Simulation summary

Formula & Space group & Functional & Result \\
\hline
Zr$_{2}$ON$_{2}$ & #1 & r²SCAN & 4d orbital population per Zr atom (occupied states) 1.9; Zr 4d-band center vs. VBM (occupied states) -3.16 eV; 2p orbital population per O atom (occupied states) 4.9; O 2p-band center vs. VBM (occupied states) -3.93 eV; 2p orbital population per N atom (occupied states) 4.2; N 2p-band center vs. VBM (occupied states) -2.06 eV \\
Pt$_{9}$In$_{2}$Bi & #123 & r²SCAN & 5d orbital population per Pt atom (occupied states) 9.0; occupied Pt 5d band center relative to the Fermi level -3.20 eV; 5s orbital population per In atom (occupied states) 1.2; occupied In 5s band center relative to the Fermi level -6.44 eV; 5p orbital population per In atom (occupied states) 2.0; occupied In 5p band center relative to the Fermi level -4.86 eV \\